Compound  Symmetry  System  Theory  Remark  Lowest zone-centre optic mode frequency (negative when imaginary) [cm-1]
intermetallic NbIr4Al  No. 216  -  HSE06  -  -135.7
CaOsF6 (calcium osmium fluoride)  No. 166  -  HSE06  -  -525.8
ordered Hg0.5Zn0.5Se0.75Te0.25  No. 5  -  Stillinger-Weber (force field)  -  69.23
Ag3AlB8 (silver aluminum boride)  No. 191  -  PBEsol  -  -73.71
WPd12  Im-3  -  EAM (force field)  -  64.65
intermetallic Hf2TaMn3  No. 166  -  MACE-MPA-0 (machine-learned potential)  -  92.32
intermetallic Hf3Nb3Pt2  No. 25  -  PET-OMat-S (machine-learned potential)  -  68.90
ZnIrH6 (zinc iridium hydride)  No. 148  -  SevenNet-l3i5 (machine-learned potential)  doubtful: it relaxed to a cell whose proportions differ from the given one's by over 8%  32.23
InSeF  C2/m  -  SevenNet-0+D3(BJ) (machine-learned potential)  -  58.99
intermetallic ZnCu2Ag  No. 123  -  PET-OMat-S (machine-learned potential)  -  108.5
TaPd2Au  I4/mmm  -  HSE06  -  111.2
V4C2AsSe  No. 187  -  MACE-MPA-0 (machine-learned potential)  -  97.31
C18H10F3NO6S4  No. 2  at 3 GPa  PET-OMat-S+D3(BJ) (machine-learned potential)  -  37.95
intermetallic Co2Pd8Ga  No. 12  -  PET-OMat-S (machine-learned potential)  -  75.75
intermetallic BaZn2Bi2  No. 164  -  PET-OMAD-S (machine-learned potential)  -  26.45
MnCdGe2As4  No. 82  -  MACE-MPA-0 (machine-learned potential)  -  45.07